In-Ga-Zn oxide (amorphous, 1:4:1 metal atomic ratio), O atom (bonded to 3 Ga; 3.35 Å from the defect) at an O vacancy (charge +2; the missing O was bonded to 3 Ga; nearest metals Ga at 2.0 Å, Ga at 2.1 Å, Ga at 2.2 Å, Ga at 2.9 Å and Ga at 3.5 Å) by LAK on r2SCAN geometries (remark: such values missed their lab check; a learned potential made the glass; includes a lasting rearrangement of the glass) → C_Q(¹⁷O) 3.75 MHz
melt-quenched amorphous InGaZnO$_{4}$ (quench rate 3 K/ps), O atom (bonded to 1 In, 2 Ga and 1 Zn; 2.80 Å from the defect) at an O vacancy (charge 0; the missing O was bonded to 3 In; nearest metals In at 1.7 Å, In at 2.1 Å, In at 2.4 Å, Ga at 2.9 Å and Ga at 3.5 Å) by HSE06 on r2SCAN geometries (remark: such values missed their lab check; a learned potential made the glass) → C_Q(¹⁷O) 5.71 MHz